1. bixbyite Y2O3, Zn replacing Y, charge -2, spin 1/2, on the Y site with 6 O at a mean 2.28 Å, about C1 symmetry, nucleus: O with 4 Y at 2.22 to 2.29 Å, 3.67 Å from the atom with the most spin: DD-PBE0 on HSE06 geometries (remark: this charge is never the stable one) isotropic ¹⁷O hyperfine coupling a -17.2 MHz, axial ¹⁷O hyperfine coupling b (A∥ = a + 2b) -3.89 MHz, quadrupole coupling eQVzz/h of ¹⁷O -0.90 MHz, net spin on the atom (in its Voronoi cell) 0.057 electrons
2. a shorted capacitor of polar (Pca21) Hf0.5Zr0.5O2 (001) between Ti-ended TiN(111) electrodes, 10 cation planes thick, ordered alloy, rock-salt TiN strained to fit the film, abrupt single-domain model, polarization counted from cubic fluorite: spin-polarized r2SCAN+rVV10 on geometries relaxed without spin (remark: the same calculation in r2SCAN+rVV10 missed its lab check; includes any change in the interface's bonding) change in the electron barrier on polarization switching (pointing away from the electrode minus toward it) 0.42 eV